1. N/Mo(110), nitrogen coverage of 1.8 nm⁻², most stable position: rev-vdW-DF2 vibrational frequency of N in the fixed host (lowest of three modes) 281 cm⁻¹, vibrational frequency of N in the fixed host (middle of three modes) 448 cm⁻¹, vibrational frequency of N in the fixed host (highest of three modes) 557 cm⁻¹